First-principles data

ordered RbGaSi₀.₅Ge₀.₅ [No. 187] (+3% biaxial strain in the (0001) plane, other dimensions held) was studied in HSE06, where its calculated band gap equals 0.4 eV.
Within HSE06, Ba2ZnWO6 [I4/mmm] (on the lattice of Sr2ZnWO6) is found to have a calculated band gap of 4.5 eV.
Within HISS, La₃FeSb [No. 99] is found to have a calculated band gap of 0.0 eV.
H₂HgNCl [No. 51] was studied in DD-r2SCANH, where its calculated band gap equals 5.0 eV.